Computed values

compound & space group & theory & volume [Å³/atom] \\
\hline
MgZrAuPd & F-43m & WC & 17.8 \\